{"formula": "low-density amorphous structure of InGaZnO4 at 5.24 grams per cubic centimetre", "case": "O atom (bonded to 2 In, 1 Ga and 1 Zn; 2.68 Å from the defect) at an O vacancy holding one H (charge -1; as H on metal; the missing O was bonded to 2 In, 1 Ga and 1 Zn; nearest metals Zn at 1.8 Å, Ga at 1.9 Å, In at 2.0 Å, In at 2.6 Å and In at 3.8 Å)", "xc": "LAK on r2SCAN geometries", "remark": "such values missed their lab check; a learned potential made the glass; it may ionize in a larger cell; metals trap two of the electrons, and in HSE06 such forms are almost never as stable as charge +1", "C_Q(¹⁷O) [MHz]": 2.84}